Within r2SCAN, hydrogen interstitial (H_i) in a-In-Ga-Zn-O with In:Ga:Zn = 1:3:6 (154-atom supercell, sample 6, E_F at the CBM, referenced to ½H2) (remark: a learned potential made the glass; the activation energy is too high, to judge by measurements) is found to have a ΔE_f(min) + ΔE_m(long-range) for charge state +1 of 0.19 eV.

hydrogen interstitial (H_i) in amorphous In-Sn oxide with In:Sn = 9:1 (153-atom supercell, sample 6, E_F at the CBM, referenced to ½H2) was studied in HSE06 (relaxed in HSE06) (remark: a learned potential made the glass; the activation energy is too high, to judge by measurements on In-Ga-Zn oxides), where its ΔE_f(min) + ΔE_m(long-range) for charge state +1 equals -0.36 eV.